Simulation summary

* YIrB (No. 14): the learned potential PET-MAD, at its own relaxed structure and not DFT's mean atomic volume of the MLFF-optimized structure 16.30 Å^3/atom, E_f (MLIP energies, MLIP-relaxed geometries) -0.646 eV per atom, energy relative to competing phases from a machine-learning potential at its own optimized geometries 177 meV atom⁻¹
* nickel molybdate (No. 148): the learned potential PET-OMATPES, at its own relaxed structure and not DFT's mean atomic volume of the MLFF-optimized structure 13.43 Å^3/atom, E_f (MLIP energies, MLIP-relaxed geometries) -1.749 eV per atom, energy relative to competing phases from a machine-learning potential at its own optimized geometries 71 meV atom⁻¹; vs observed: NiMoO4 (C2/m): formation enthalpy = -251.3 kcal/mol, or -1.816 eV/atom (298 K)
* Ti2Mo (C2/m): the learned potential PET-MAD, at its own relaxed structure and not DFT's mean atomic volume of the MLFF-optimized structure 16.59 Å^3/atom, E_f (MLIP energies, MLIP-relaxed geometries) -0.135 eV per atom, energy relative to competing phases from a machine-learning potential at its own optimized geometries -2 meV atom⁻¹
* Fe2Ga3 (No. 164): the learned potential PET-OMATPES, at its own relaxed structure and not DFT's mean atomic volume of the MLFF-optimized structure 14.87 Å^3/atom, E_f (MLIP energies, MLIP-relaxed geometries) -0.089 eV per atom, energy relative to competing phases from a machine-learning potential at its own optimized geometries 29 meV atom⁻¹